Calculated properties

The etch step (*O)3SiH + HCl(g) → (*O)2SiHCl + *OH (HCl breaking the Si-O back bond) on α-cristobalite SiO2(101) with 4.9 Si-H per nm² (1.63 nm² cell) was studied in HSE06-D3(BJ)//r2SCAN+rVV10 with a ωB97M-V cluster correction (remark: r2SCAN+rVV10 missed its lab check on barriers), where its activation barrier (from the adsorbed state) equals 1.38 eV, its transition-state energy (relative to the separated reactants) equals 1.13 eV, its reverse barrier equals 0.42 eV and its overall barrier (largest rise from any state to a later one) equals 1.38 eV.
The etch step (*Si)2(*SiF)SiF + HF(g) → (*Si)2SiF2 + *SiHF (HF breaking the Si-Si dimer bond; biaxially strained by +2%) on fluorine-passivated Si(100)-2×1 surface with one fluorine atom on each dimer atom (simulation cell of 1.23 nm²) was studied in RPBE//r2SCAN+rVV10 (remark: r2SCAN+rVV10 missed its lab check on barriers), where its activation barrier (from the adsorbed state) equals 1.40 eV, its transition-state energy (relative to the separated reactants) equals 1.47 eV, its reverse barrier equals 2.52 eV and its overall barrier (largest rise from any state to a later one) equals 1.47 eV.
Within HSE06-D3(BJ)//r2SCAN+rVV10, the etch step (*Si)SiF3 + HF(g) → *SiH + SiF4(g) (HF breaking the last Si-Si back bond; once the site has reacted with 2 HF) on dimerized Si0.5Ge0.5(100)-(2×1) with all dimer atoms singly capped by hydrogen (Si–F = 1.58/1.59/1.59 Å and Si–Si = 2.33 Å at the reacting Si before scission of its 2.33 Å bond, 1.22 nm² supercell) (remark: r2SCAN+rVV10 missed its lab check on barriers; one random arrangement of the alloy) is found to have an activation barrier (from the adsorbed state) of 1.59 eV and a transition-state energy (relative to the separated reactants) of 1.37 eV.
The etch step (*N)2(*NH)Si(NH2) + SF4(g) → (*N)2(*NH)SiF + SF3(NH2)(g) (SF4 replacing NH2) on β-Si3N4(0001) surface with 6.0 NH2 and 6.0 NH groups per nm² (surface area of 1.50 nm² per cell) was studied in r2SCAN+rVV10 (remark: this method missed its lab check on barriers), where its activation barrier (from the adsorbed state) equals 1.36 eV, its transition-state energy (relative to the separated reactants) equals 0.69 eV and its reverse barrier (from the adsorbed products) equals 2.96 eV.